Simulation summary

| Formula | Symmetry | System | experiment | Functional | Remark | Result |
|---|---|---|---|---|---|---|
| lanthanum cadmium titanium oxide La$_{2}$CdTiO$_{6}$ | #225 | - | - | CHGNet 0.3.0 (machine-learned potential) | - | lowest optical phonon at the zone centre (negative if imaginary) -313.9 cm⁻¹ |
| HfZrSiGe | #25 | - | - | PET-OMat-S (machine-learned potential) | - | lowest optical phonon at the zone centre (negative if imaginary) -61.97 cm⁻¹ |
| lanthanum lutetium scandium oxide LaLuSc$_{2}$O$_{6}$ | #164 | - | - | SevenNet-0 (machine-learned potential) | - | lowest optical phonon at the zone centre (negative if imaginary) 66.37 cm⁻¹ |
| lead titanium chromium oxide Pb$_{2}$TiCrO$_{6}$ | #123 | - | - | SevenNet-0 (machine-learned potential) | - | lowest optical phonon at the zone centre (negative if imaginary) -135.6 cm⁻¹ |
| zirconium sulfide ZrS$_{2}$ | - | free-standing 2D crystal, using the SnS$_{2}$ cell parameters | - | LDA | - | lowest optical phonon at the zone centre (negative if imaginary) 162.3 cm⁻¹ |
| Mg2CdHg2Se5 | I-4m2 | - | - | MACE-MPA-0 (machine-learned potential) | - | lowest optical phonon at the zone centre (negative if imaginary) 21.57 cm⁻¹ |
| Mo2S3Se | P3m1 | +2.4% shear strain between [11-20] and [0001] | - | GFN1-xTB (tight binding) | doubtful: it relaxed to a cell whose proportions differ from the given one's by over 8% | lowest optical phonon at the zone centre (negative if imaginary) 19.50 cm⁻¹ |
| NbSiC$_{2}$ | #186 | - | - | SevenNet-0 (machine-learned potential) | doubtful: it relaxed to a cell whose proportions differ from the given one's by over 8% | lowest optical phonon at the zone centre (negative if imaginary) 85.87 cm⁻¹ |
| TiSi$_{2}$O$_{6}$ | #21 | - | - | PBE | - | lowest optical phonon at the zone centre (negative if imaginary) -48.46 cm⁻¹; mean electronic relative permittivity 2.759 |
| HfSiO$_{4}$ | #216 | - | HfSiO4 (phase not stated): electronic permittivity = 3.8 | PBEsol | - | lowest optical phonon at the zone centre (negative if imaginary) 54.65 cm⁻¹; mean electronic relative permittivity 2.243 |
| strontium zirconium titanium oxide Sr$_{2}$ZrTiO$_{6}$ | #38 | Amm2 starting geometry | - | r2SCAN | - | lowest optical phonon at the zone centre (negative if imaginary) 77.13 cm⁻¹ |
| lead titanium zirconium oxide Pb$_{2}$TiZrO$_{6}$ | #225 | - | - | PBE | - | lowest optical phonon at the zone centre (negative if imaginary) -131.2 cm⁻¹ |
| AlBi2FeO6 | R3 | - | - | PET-OMat-S (machine-learned potential) | - | lowest optical phonon at the zone centre (negative if imaginary) 82.71 cm⁻¹ |
| tin titanium oxide SnTiO$_{4}$ | #141 | - | - | PBEsol | - | lowest optical phonon at the zone centre (negative if imaginary) -107.7 cm⁻¹; mean electronic relative permittivity 5.010 |
| rock-salt TiN | Fm-3m | +3.6% biaxial strain in the (001) plane | - | SevenNet-l3i5 (machine-learned potential) | - | lowest optical phonon at the zone centre (negative if imaginary) 388.2 cm⁻¹ |
| molybdenum telluride MoTe$_{2}$ | - | free-standing 2D crystal, uniaxial strain ε$_{yy}$ = +0.8%, y in-plane and ⊥ shortest lattice vector | - | r2SCAN | - | lowest optical phonon at the zone centre (negative if imaginary) 117.0 cm⁻¹ |
| LiH$_{2}$OCl | #63 | - | - | r2SCAN | - | lowest optical phonon at the zone centre (negative if imaginary) 95.22 cm⁻¹ |
| SiO2 | Fd-3m | -0.5% biaxial strain in the (111) plane | - | PBEsol | - | lowest optical phonon at the zone centre (negative if imaginary) -104.6 cm⁻¹ |
| Sn$_{4}$C$_{3}$Ge | #215 | - | - | MACE-MPA-0 (machine-learned potential) | - | lowest optical phonon at the zone centre (negative if imaginary) 94.55 cm⁻¹ |
| tantalum oxide Ta$_{2}$O$_{5}$ | #65 | - | - | PET-MAD-S 1.6 (machine-learned potential) | - | lowest optical phonon at the zone centre (negative if imaginary) -25.52 cm⁻¹ |
| indium telluride InTe | #225 | (001) plane strained biaxially by -0.5% | - | LDA | - | lowest optical phonon at the zone centre (negative if imaginary) 87.86 cm⁻¹ |
| SnGeTe2 | Cm | - | - | MACE-MPA-0 (machine-learned potential) | - | lowest optical phonon at the zone centre (negative if imaginary) 67.17 cm⁻¹ |
| Ti$_{3}$C$_{2}$Ge MAX phase | - | (0001) plane strained biaxially by +0.75% | - | MACE-MPA-0 (machine-learned potential) | - | lowest optical phonon at the zone centre (negative if imaginary) 76.00 cm⁻¹ |
| Sc$_{4}$O$_{3}$Te$_{3}$ | #10 | - | - | SevenNet-0 (machine-learned potential) | doubtful: it relaxed to a cell whose proportions differ from the given one's by over 8% | lowest optical phonon at the zone centre (negative if imaginary) -103.4 cm⁻¹ |
| lead cobalt zinc oxide Pb$_{2}$CoZnO$_{4}$ | #123 | - | - | MACE-MPA-0 (machine-learned potential) | - | lowest optical phonon at the zone centre (negative if imaginary) -92.48 cm⁻¹ |
| magnesium cadmium sulfide MgCd$_{4}$S$_{5}$ | #82 | - | - | PET-MAD-S 1.6 (machine-learned potential) | - | lowest optical phonon at the zone centre (negative if imaginary) 59.07 cm⁻¹ |
| alpha-WO$_{3}$ | #129 | - | - | r2SCAN | - | lowest optical phonon at the zone centre (negative if imaginary) -155.9 cm⁻¹ |
| TaWZrC3 | P3m1, trigonal | - | - | PET-OMAD-S (machine-learned potential) | - | lowest optical phonon at the zone centre (negative if imaginary) 99.57 cm⁻¹ |
| rutile GeO$_{2}$ | #136 | (001) plane strained biaxially by +0.75% | - | PBE | - | lowest optical phonon at the zone centre (negative if imaginary) 153.6 cm⁻¹ |
| LiGaMo2O8 | P-1 | - | - | r2SCAN | - | lowest optical phonon at the zone centre (negative if imaginary) 70.70 cm⁻¹; mean electronic relative permittivity 3.538; long-wavelength refractive index (mean over directions) 1.881 |
| indium gold oxide InAuO | #67 | - | - | SevenNet-l3i5 (machine-learned potential) | doubtful: it relaxed to a cell whose proportions differ from the given one's by over 8% | lowest optical phonon at the zone centre (negative if imaginary) -30.03 cm⁻¹ |
| hexagonal diamond Si | #194 | (10$\bar{1}$0) plane strained biaxially by +0.5% | - | PET-OMAD-S (machine-learned potential) | - | lowest optical phonon at the zone centre (negative if imaginary) 86.02 cm⁻¹ |